Compound	Case	Theory	Remark	Result
F-substituted α-Ga₂O₃ (R-3c) ([F] = 2.6×10²¹ cm⁻³, 4.17% of O sites)	periodic array of neutral dopants, at the undoped r2SCAN lattice, no spin-orbit coupling	HSE06 on r²SCAN geometries	not checked against measurements	Fermi level above the conduction band edge 1.908 eV
AlP (space group F-43m) doped with 3.8×10²⁰ cm⁻³ S occupying 1.56% of the P sublattice	periodic array of neutral dopants, at the undoped r2SCAN lattice, no spin-orbit coupling	TASK on r²SCAN geometries	not checked against measurements	Fermi level above the conduction band edge 0.239 eV
c-BN:Si (F-43m) with Si_B on 6.25% of B sites, 5.3×10²¹ cm⁻³	periodic array of neutral dopants, at the undoped r2SCAN lattice, no spin-orbit coupling	LAK on r²SCAN geometries	not checked against measurements; the Fermi level is uncertain	Fermi level above the conduction band edge 1.163 eV
InN (P63mc) with Si on 6.25% of the In sites (2.0×10²¹ cm⁻³)	periodic array of neutral dopants, at the undoped r2SCAN lattice, no spin-orbit coupling	DFT (r2SCAN)	not checked against measurements	Fermi level above the conduction band edge (undoped host with as many electrons in rigid bands) 2.065 eV; density of states at the Fermi level (undoped host with as many electrons in rigid bands) 3e+21 per eV per cm³
BP (space group F-43m) doped with 6.7×10²⁰ cm⁻³ Sn occupying 1.56% of the B sublattice	periodic array of neutral dopants, at the undoped r2SCAN lattice, no spin-orbit coupling	HSE06 on r²SCAN geometries	not checked against measurements	Fermi level above the conduction band edge 0.178 eV
c-BN:O (F-43m) with O_N on 3.12% of N sites, 2.7×10²¹ cm⁻³	periodic array of neutral dopants, at the undoped r2SCAN lattice, no spin-orbit coupling	DFT (r2SCAN)	not checked against measurements	Fermi level above the conduction band edge (undoped host with as many electrons in rigid bands) 0.741 eV; density of states at the Fermi level (undoped host with as many electrons in rigid bands) 5.8e+21 per eV per cm³
wurtzite CdSe (P63mc) with Br on 1.39% of the Se sites (2.4×10²⁰ cm⁻³)	periodic array of neutral dopants, at the undoped r2SCAN+rVV10 lattice, no spin-orbit coupling	TASK on r²SCAN geometries	not checked against measurements	Fermi level above the conduction band edge (undoped host with as many electrons in rigid bands) 0.683 eV; density of states at the Fermi level (undoped host with as many electrons in rigid bands) 7.1e+20 per eV per cm³
Ga-site-doped InGaZnO₄ (R3m, Ge/(Ge + Ga) = 4 at.%, N_Ge = 4.9×10²⁰ cm⁻³)	crystal with Ga and Zn in separate layers, periodic array of neutral dopants, at the undoped r2SCAN lattice, no spin-orbit coupling	LAK on r²SCAN geometries	not checked against measurements	Fermi level above the conduction band edge (undoped host with as many electrons in rigid bands) 0.762 eV; density of states at the Fermi level (undoped host with as many electrons in rigid bands) 1.2e+21 per eV per cm³
GaSb (space group F-43m) doped with 2.7×10²⁰ cm⁻³ Si occupying 1.56% of the Ga sublattice	periodic array of neutral dopants, at the undoped r2SCAN+rVV10 lattice, no spin-orbit coupling	TASK on r²SCAN geometries	not checked against measurements; the sampled k-points may miss some valleys	Fermi level above the conduction band edge (undoped host with as many electrons in jellium) 0.427 eV
R3m InGaZnO₄ with 25% of the Zn atoms replaced by Ti (3.1×10²¹ cm⁻³)	crystal with Ga and Zn in separate layers, periodic array of neutral dopants, at the undoped r2SCAN lattice, site symmetry m, no spin-orbit coupling	HSE06 on r²SCAN geometries	not checked against measurements; another form is close in energy, and other methods may prefer it	Fermi level above the conduction band edge 2.041 eV
InSb (space group F-43m) doped with 4.5×10²⁰ cm⁻³ Te occupying 3.12% of the Sb sublattice	periodic array of neutral dopants, at the undoped r2SCAN+rVV10 lattice, no spin-orbit coupling	LAK on r²SCAN geometries	not checked against measurements; the sampled k-points may miss some valleys	Fermi level above the conduction band edge (undoped host with as many electrons in jellium) 0.859 eV
crystalline InAlP₂ (P-4m2) with 6.8×10²⁰ cm⁻³ of Si impurities at 6.25% Al-site occupancy	ordered alloy, periodic array of neutral dopants, at the undoped r2SCAN lattice, no spin-orbit coupling	LAK on r²SCAN geometries	not checked against measurements	Fermi level above the conduction band edge (undoped host with as many electrons in rigid bands) 0.248 eV; density of states at the Fermi level (undoped host with as many electrons in rigid bands) 5.2e+21 per eV per cm³